DFT results

RPBE//rev-vdW-DF2 gives the ε-TaN(101̄1) surface reaction Ta(CH₃)₃(NH₂)Cl₂(ad) + H(ad) → Ta(CH₃)₂(NH₂)Cl₂(ad) + CH₄(ad) (N termination) (remark: this method puts whole depositions too far uphill; a bond is so stretched that an adsorbate may be little more than its pieces; a pose with a barely broken bond is lower) a reaction energy (each species adsorbed separately) of -1.23 eV.

optB88-vdW//rev-vdW-DF2 gives the reaction Al(CH3)Cl2* → AlCl2* + CH3* on Co(0001) (remark: this method puts whole depositions too far uphill; a bond is so stretched that an adsorbate may be little more than its pieces) a reaction energy (each species adsorbed separately) of 0.14 eV.

RPBE//r2SCAN+rVV10 gives the etch step (*O)SiF3 + *Si-F → *O-*Si + SiF4(g), where the two that stay were already bonded before the step (SiF4 leaving, with a neighbour's F; once the site has reacted with 1 HF) on amorphous SiO2 with 4.1 F per nm² (at the Si that starts bonded to F at 1.56, F at 1.57, F at 1.57 and O at 1.61 Å, whose 1.61 Å bond breaks, 1.45 nm² cell) (remark: r2SCAN+rVV10 missed its lab check on desorption; one patch of a glass that a learned potential made; one site of one small amorphous model; the surface is metastable, as it has a lower form) a reaction energy (to the separated products) of 2.40 eV.

RPBE//rev-vdW-DF2 gives the reaction Si3H8* → SiH3SiH2SiH2* + H* on Si-terminated C54-TiSi2(111) precovered with 4.4 CH3CH(CH3)O per nm² (1.36 nm² cell) (remark: not checked against measurements; the surface itself rearranges; the layer rearranges into a lower form than its reference; an adsorbed state may be short-lived; it may split as it lands; the layer rearranges into a higher form than its reference, and a lower one may exist; the layer has a lower arrangement that the search missed; the search may have missed a lower arrangement of the layer) a reaction energy (each species adsorbed separately) of 1.66 eV.

rev-vdW-DF2 predicts that the surface reaction RuO₃_ads → RuO₂_ads + O_ads on RuAl(110), Al/Ru termination (remark: this method puts whole depositions too far uphill) has a reaction energy (each species adsorbed separately) of -0.71 eV.

optB88-vdW//rev-vdW-DF2 gives H atom transfer from adsorbed AlH(CH₃) to the Al-terminated Ni₂Al₃(101̄1) surface, leaving Al(CH₃)* (remark: this method puts whole depositions too far uphill) a reaction energy (each species adsorbed separately) of -0.17 eV.

optB88-vdW//rev-vdW-DF2 gives the elementary step CHCH(CH)O* + * → CHCHO* + CH* on Rh(100) (remark: not checked against measurements) a reaction energy (each species adsorbed separately) of -1.49 eV.

r2SCAN+rVV10//rev-vdW-DF2 predicts that the reaction Co(tmeda)Cl2* → CoCl2* + tmeda* on Si-terminated CoSi2(111) (tmeda: tetramethylethylenediamine) (remark: this method puts whole depositions too far uphill) has a reaction energy (each species adsorbed separately) of -0.18 eV.

optB88-vdW//rev-vdW-DF2 predicts that the reaction H2* → 2 H* on Ni-terminated δ-Ni2Si(100) (axes b < a < c) precovered with 11.5 H per nm² (1.05 nm² cell) (remark: not checked against measurements) has a reaction energy (each species adsorbed separately) of 0.49 eV.

HSE06-D3(BJ)//r2SCAN+rVV10 with a ωB97M-V cluster correction gives the etch step (*Ge)(*GeH)GeBr2 → the surface without it + GeBr2(g) (GeBr2 leaving; once the site has reacted with 1 HBr) on Ge(110), with one H on each top Ge atom (1.36 nm² cell) (remark: r2SCAN+rVV10 missed its lab check on desorption) a reaction energy (to the separated products) of 0.77 eV and a desorption energy of the gaseous product of 0.67 eV.

HSE06-D3(BJ)//r2SCAN+rVV10 gives the reaction CH4(g) → CH3* + H* (dissociative adsorption; CH3 goes to the In rest atom and H to the In adatom) at an adatom and the nearest rest atom (bare In and bare In) on clean InN(0001) surface with indium adatoms in a (2×2) arrangement (1.30 nm² cell) (remark: not checked against measurements; its electronic state is in doubt; the path was followed in a higher electronic state) a reaction energy (from the separated reactants to the product) of -0.42 eV.

RPBE//r2SCAN+rVV10 predicts that the ligand transfer F* + SiHCl(CH3)2 → H* + SiFCl(CH3)2, which hands H to a top Hf atom (originally bonded to 5 F and 3 O) on F-terminated m-HfO₂(1̄11) (18.3 F nm⁻²) (1.31 nm² cell) (remark: not checked against measurements; the product has a lower form; the starting site has a lower form; the surface is metastable, as it has a lower form) has a reaction energy (from the separated reactants to the separated products) of 0.76 eV and a desorption energy of the gaseous product of -0.42 eV.

RPBE//rev-vdW-DF2 predicts that the reaction of adsorbed MoF₆ with adsorbed SiI₃ to adsorbed MoF₅ and adsorbed SiFI₃ on Mo/Si-terminated tetragonal MoSi₂(110) (remark: this method puts whole depositions too far uphill) has a reaction energy (each species adsorbed separately) of -1.45 eV.

RPBE//r2SCAN+rVV10 predicts that the reaction OMe* → H2C=O* + H* (ligand's decomposition on a metal; following MeOH → OMe* + H) on Pt(111) clean surface (1.07 nm² cell) (remark: not checked against measurements; its electronic state is in doubt) has a reaction energy of -0.40 eV and a reaction energy (to the product, at the best site found) of -0.32 eV.

optB88-vdW//rev-vdW-DF2 gives splitting of SiH₂Cl₂* into SiHCl₂* and H* on Si-terminated RhSi(011) in the MnP structure type, indexed with b < a < c, precovered by 12.6 Si per square nanometre (1.58 nm² cell) (remark: not checked against measurements; the search may have missed a lower arrangement of the layer) a reaction energy (each species adsorbed separately) of -0.74 eV.

HSE06-D3(BJ)//r2SCAN+rVV10 predicts that the reaction OH* + AcOH → OAc* + H2O (surface group's replacement) on bixbyite In₂O₃(111) with a bridging hydroxyl coverage of 3.4 OH/nm² (1.78 nm² cell) (remark: not checked against measurements) has a reaction energy (from the separated reactants to the separated products, at the best site found) of -1.01 eV.

rev-vdW-DF2 predicts that the Langmuir–Hinshelwood step SiH₄* + Br* → SiH₃* + HBr* on Br-precovered (7.9 Br per nm²), Si-terminated TaSi₂(101̄2) (1.53 nm² cell) (remark: not checked against measurements; the surface itself rearranges; it may split as it lands; the layer rearranges into a higher form than its reference, and a lower one may exist; an adsorbed state may be short-lived; the layer has a lower arrangement that the search missed; may include a further rebuilding of the surface) has a reaction energy (each species adsorbed separately) of 0.58 eV.

rev-vdW-DF2 predicts that the reaction H₂O* + I* → HI* + OH* on Sc/Si-terminated ScSi(010) (axes c < a < b) (remark: not checked against measurements) has a reaction energy (each species adsorbed separately) of 1.06 eV.

optB88-vdW//rev-vdW-DF2 gives the decomposition of *HCOOH to *HCO and *OH on CO-modified Ir(211) (CO coverage 9.1 nm⁻²) (1.09 nm² cell) (remark: not checked against measurements) a reaction energy (each species adsorbed separately) of 0.55 eV.

RPBE//rev-vdW-DF2 gives CH₃CH₂CH₂C* → CH₃CH₂CHC* + H*, Al/Cu-terminated θ-CuAl₂(101) (remark: not checked against measurements) a reaction energy (each species adsorbed separately) of 0.06 eV.

optB88-vdW//rev-vdW-DF2 predicts that the decomposition of SiH₃Cl* to SiH₃* + Cl* over Co/Si-terminated CoSi(100) in the presence of coadsorbed CO (3.4 nm⁻²) (1.17 nm² cell) (remark: not checked against measurements; it may split as it lands) has a reaction energy (each species adsorbed separately) of -0.03 eV.

r2SCAN+rVV10//rev-vdW-DF2 predicts that the decomposition of *CH₃OH to *CH₃ and *OH on C₂H₅-modified Ru(0001) (C₂H₅ coverage 5.9 nm⁻²) (1.02 nm² cell) (remark: not checked against measurements) has a reaction energy (each species adsorbed separately) of -0.23 eV.

RPBE//r2SCAN+rVV10 predicts that the etch step *PH2 + *PH → *P + PH3(g) (PH3 forming from PH2 and a neighbouring PH; once the site has reacted with 3 HF) on bare (110) surface of GaP (1.25 nm² cell) (remark: not checked against measurements; the initial surface may have a lower form; the product's form varies between like surfaces) has a reaction energy (to the separated products) of 1.00 eV and a reaction energy (to the adsorbed products, before desorption) of 0.31 eV.

r2SCAN on r2SCAN+rVV10 geometries predicts that the reaction W-O + H2S → W-SH + H-O of one molecule with one W-O bond in amorphous phase of WO₃ (at one 1.7 Å bond picked for a low transition state, with the attacked W bonded to 4 O, and the leaving O to 1 W) (remark: the same calculation in r2SCAN+rVV10 missed its lab check on reaction energies; a learned potential made the glass; other bonds change too; its cells are open ones, with large voids; the search is unsure in glasses with a metal; the attacked bond doesn't fully break) has a reaction energy (from the free gas and the empty glass, negative if favourable) of -0.78 eV.